compound & case & theory & remark & result \\
\hline
amorphous InGaZnO₄ & In atom (with a share of the trapped electrons; neighbours O at 2.16, 2.24, 2.25 and 2.54 Å; nearest metal In at 2.90 Å; 1.76 Å from the defect) at an O vacancy holding one H (charge -1; as H on metal; the missing O was bonded to 2 In and 1 Zn; nearest metals In at 1.8 Å, In at 1.9 Å, Zn at 2.2 Å, Ga at 2.8 Å and Ga at 3.0 Å) & DFT (r2SCAN) & a learned potential made the glass; the structure isn't a minimum in HSE06; it may ionize in a larger cell; metals trap two of the electrons, and in HSE06 such forms are almost never as stable as charge +1 & increase in s-electron count within the atomic sphere relative to the same atom without the defect 0.14 \\
amorphous In-Ga oxide (In:Ga = 1:1) & O atom (bonded to 2 In and 2 Ga; to 1 In and 2 Ga without the defect; 3.15 Å from the defect) at an O vacancy holding two H (charge 0; as two H on metals; the missing O was bonded to 2 In and 1 Ga; nearest metals Ga at 1.7 Å, In at 2.2 Å, In at 2.2 Å, In at 3.6 Å and Ga at 3.7 Å) & DFT (r2SCAN) & not checked against measurements; a learned potential made the glass; with the core hole its sign may differ & initial-state contribution to the O 1s binding energy shift from the average over O atoms in the defect-free film 0.37 eV; initial-state contribution to the O 1s binding energy shift, referenced to the same atom with no defect present -0.07 eV \\
unmodified silver (111) & ordered monolayer of the alkyne C6H10 (R-C≡CH → RCC* + ½ H2, R = butyl), molecules packed at 3.97 per nm², 2 to a cell & BEEF-vdW on rev-vdW-DF2 geometries & not checked against measurements & energy of reaction per attached molecule starting from the unfunctionalised substrate and the gas (negative if downhill) 0.07 eV; work function of the unfunctionalized surface 4.64 eV \\
Hf at the (10-12)[1-210] symmetric tilt grain boundary in hcp Ru & substituting for Ru 1.3 Å from the boundary plane, one solute atom per 0.69 nm² & DFT (r2SCAN) & this method missed its lab check & energy of the segregated solute minus that of the solute on a substitutional site in bulk Ru -0.35 eV \\
unsupported (01-12) slab of corundum-type α-Al₂O₃ (space group R-3c) containing 8 cation layers & clean 2×2 slab cell, 1 La replacing Al per 97 Å² cell, dopants in the surface cation layer, indices w.r.t. the 4.8 × 4.8 × 13.0 Å cell & PBEsol on r²SCAN+rVV10 geometries & the same calculation in r2SCAN+rVV10 missed its lab check & La segregation energy with respect to the middle of the slab (negative values favour segregation) -4.346 eV per La \\
regular O atom near the interface of amorphous SiO2 on rutile SnO2(101) & 5.8 Å into the amorphous SiO2 from interface 1, total charge +1, reaction: O-H → H on another O, sought towards the channel's middle & DFT (r2SCAN) & one path at one site in one model; only H's modes are counted; not checked against measurements & ΔE_ZPE‡ (forward, H) -0.137 eV; zero-point energy of the transition state minus that of the reactant state, with deuterium -0.097 eV; ZPE(transition state) − ZPE(final state) for hydrogen -0.132 eV; zero-point correction to the reverse barrier with deuterium -0.093 eV; ZPE(final state) − ZPE(initial state), H isotope -0.005 eV; reaction ZPE change, products minus reactants, with D -0.004 eV \\
WF₆ adsorbed on bare Ge(111), with adatoms and rest atoms (2×2) & coverage 0.60 × 10¹⁴ cm⁻², molecular state & r²SCAN+rVV10 & - & total Bader charge summed over the adsorbate atoms, net of nuclear charge -0.67 e; vacuum energy level shift on adsorption 0.81 eV \\
a-InGaZnO (In:Ga:Zn = 2:3:1) & Zn atom (bonded to 5 O; 2.84 Å from the defect) at an O vacancy holding two H (charge +2; as one H on metal and a hydroxyl; the missing O was bonded to 1 In, 2 Ga and 1 Zn; nearest metals Ga at 1.8 Å, Ga at 2.3 Å, In at 2.4 Å, Zn at 2.8 Å and Ga at 3.4 Å) & DFT (r2SCAN) & not checked against measurements; a learned potential made the glass; without the cell's charged background, about 0.2 eV higher per unit of positive charge; with the core hole its sign may differ & initial-state contribution to the Zn 1s binding energy shift from the average over Zn atoms in the defect-free film -0.02 eV; initial-state contribution to the Zn 1s binding energy shift, referenced to the same atom with no defect present 0.50 eV \\
tetragonal (P42/nmc) HfO2 with Mg on 3.12% of the cation sites and Nb on 6.25% of the cation sites & stress-free, one quasi-random Hf29Nb2MgO64 cell & DFT-PBEsol & the same calculation in r2SCAN+rVV10 missed its lab check; the cell is held, and may deform if free; functionals disagree widely & average low-frequency dielectric constant at constant strain 73.7; smallest principal component of the clamped static dielectric tensor 18.8; intermediate principal clamped static permittivity ε^S 92.2; highest principal static relative permittivity at constant strain 110.0 \\
low-cristobalite SiO₂(101) (single-silanol coverage: 4.9 nm⁻²) & band of the Si-O stretch of OH bonded to Si (mixed with the bend of OH bonded to Si; motion of the slab's own bonds; the lower in wavenumber of 2 such; one mode per cell) at the reacting site before the step Zr-O-H* + Hf(NMe2)4 → Zr-O-Hf(NMe2)3* + HNMe2 (earlier: ZrCl4 binds at O-H and loses Cl as HCl, then H2O replaces the grafted group's Cl with OH, releasing HCl (three times)), 1.6 nm² surface cell & rev-vdW-DF2 & - & mean internuclear distance r of the bonds taking part in the stretch 1.628 angstrom \\
cubic yttrium oxide & aluminum dopant on an yttrium site neighboring a nitrogen dopant on an oxygen site (AlY–NO), charge -1, C1 symmetry, atom: the defect's N, with 1 Al and 3 Y as neighbours & DFT (r2SCAN) & - & highest single-atom vibrational wavenumber with all other atoms frozen 563 cm⁻¹; single-atom vibrational frequency along the axis of intermediate stiffness with all other atoms frozen 445 cm⁻¹; Einstein-oscillator wavenumber ν̃_E for one atom vibrating along its axis of smallest force constant in an otherwise rigid lattice 418 cm⁻¹ \\
adsorbate-free rutile GeO₂(110) & etch step CH2F2(g) → CH2F (on 1 O) + F (on 1 Ge) (CH2F2 breaking its C-F bond), cell area 1.07 nm² & transition-state theory on RPBE//r²SCAN+rVV10 & not checked against measurements; sensitive to the slab's thickness & common logarithm of the rate in s⁻¹ per empty site for crossing the barrier from the gas at 1 Torr and 25 °C -23.5; common logarithm of the rate in s⁻¹ per empty site for crossing the barrier from the gas at 1 Torr and 250 °C -13.0; common logarithm of the rate in s⁻¹ per empty site for crossing the barrier from the gas at 1 Torr and 600 °C -7.2 \\
halite-structure MgO with 2 Zr and 2 vacancies on the Mg sublattice per 16 formula units & lowest-energy configuration found, relaxed to zero stress, space group C2/m & r²SCAN+rVV10 & not checked against measurements & average distance from Mg to its bonded neighbors 2.092 angstrom; minimum Mg bond distance d_min 1.989 angstrom; Mg effective coordination number 5.8; maximum atomic displacement of Mg relative to its ideal position 0.15 angstrom; average distance from Zr to its bonded neighbors 2.091 angstrom; minimum Zr bond distance d_min 1.985 angstrom \\
clean MgO(100) & band of the antisymmetric deformation of CH3 bonded to N (mixed with the antisymmetric deformation of CH3 bonded to Si; 4 modes per cell) at the reacting site after the step SiMe3(NMe2) → SiMe3* + NMe2*, 1.4 nm² surface cell & HSE06-D3(BJ) & such values missed their lab check in r2SCAN+rVV10; the product may have lower forms & harmonic vibrational frequency (intensity-weighted average) 1502 cm⁻¹ \\
NO adsorbed on Mo(110) precovered with 1.1 PhMe per nm² & 1.75 nm² cell & r²SCAN+rVV10//rev-vdW-DF2 & the same calculation in rev-vdW-DF2 missed its lab check on clean surfaces & energy of adsorption (negative = exothermic) -4.01 eV \\
MoBr₄* → MoBr₃* + Br* on Mo₃Si(110), Si-terminated, 3.7 N(CH₃)₂ nm⁻² precoverage & supercell area of 1.35 nm² & harmonic transition-state theory on r²SCAN+rVV10//rev-vdW-DF2 & the same calculation in rev-vdW-DF2 missed its lab check on clean surfaces' barriers; the layer rearranges into a higher form than its reference, and a lower one may exist; the search may have missed a lower arrangement of the layer; may be too fast, as any rise to the separated fragments isn't counted & log10(k1/s⁻¹), forward step, T = 200 °C 10.2; log10(k1/s⁻¹), forward step, T = 300 °C 10.5; log10(k1/s⁻¹), forward step, T = 400 °C 10.8 \\